Simulation summary

(001) Ca₂FeN₂ surface (C2/m), thickness t = 22.5 Å
functional: PBEsol
remark: not the ground state
VBM depth below vacuum: 1.7 eV

ordered Mg₀.₅Zn₀.₅S (P4̄m2), indium-for-zinc substitution, on 1 of 8 sublattice sites
functional: HSE06
calculated maximum gap around the Fermi energy: 2.544 eV
calculated gap between the highest occupied and lowest unoccupied levels: 0.371 eV
M_tot per cell: 0.996 μB
max. atomic spin moment ms: 0.303 μB